First-principles data

Task: estimate the DFT-LDA result for Cs6Y2ScAs3Se3 (P-62m) (remark: doubtful: it includes the strain energy of another functional's geometry).
Answer: formation energy referenced to the P6̄m2 phases of Cs₂YAsSe and Cs₂ScAsSe -2.528 meV/atom